Calculations on a sheet of Sb2SSeTe (R3m) (3 layers) with r2SCAN+D4 (remark: doubtful) yield a VBM depth below vacuum of 5.0 eV.
Calculations on a 2D form of GeBi2Te4 (R-3m) (2-layer stack) with rVV10 yield a VBM depth below vacuum of 5.1 eV.
Calculations on a 2D form of CdPbTe2 (R3m) (1-layer slab) with PBE+D3(BJ) (remark: doubtful) yield a VBM depth below vacuum of 5.3 eV.
With LDA, we obtain for the (110) surface of MgHf2N3I (P4/mmm) (4.5 Å film) a VBM depth below vacuum of 4.8 eV.
Calculations on the (010) face of MnRhS4 (P21/c) (11.0 Å thick layer) with PBEsol (remark: doubtful) yield a VBM depth below vacuum of 4.8 eV.
With PBE, we obtain for the (100) face of GaIn2P3 (Imm2) (4.0 Å thick layer) a VBM depth below vacuum of 5.6 eV.
Calculations on a sheet of HfSn3S8 (P-3m1) (3 layers) with rev-vdW-DF2 yield a VBM depth below vacuum of 7.0 eV.
With r²SCAN, we obtain for the (111) face of cubic diamond (C) (12.3 Å film with H-terminated surfaces) a VBM depth below vacuum of 3.6 eV.
Calculations on the (100) face of ordered Zr0.5Ti0.5O2 (Pmn21) (7.8 Å thick layer) with r²SCAN yield a VBM depth below vacuum of 7.7 eV.
With r2SCAN+D3(BJ)-ATM, we obtain for the (110) face of chalcopyrite AlCuSe2 (I-42d) (4.0 Å thick layer) a VBM depth below vacuum of 6.0 eV.
With LAK, we obtain for a sheet of B2CSe (R3m) (3 layers) (remark: doubtful) a VBM depth below vacuum of 4.0 eV.
Calculations on the (11-20) face of ordered Ge0.25Si0.75 (R3m) (7.8 Å film with H-terminated surfaces) with HSE06@PBE yield a VBM depth below vacuum of 5.0 eV.